Q: What does r²SCAN+rVV10 give for PbGe2F6 [C2/m]?
A: The electron effective mass m* is 0.76 m0.

Task: estimate the PET-OMat-S (machine-learned potential) result for Ba3SrCa2 [P4/mmm, tetragonal].
Answer: average volume per atom 55.2 A^3/atom